With DFT (r2SCAN), we obtain for NbVSi in Pnma, no. 62 a cell volume per atom of 14.6 Å3/atom.
With r²SCAN+U, we obtain for LiBeMoO$_3$ in Pc, no. 7 a cell volume per atom of 8.9 Å3/atom.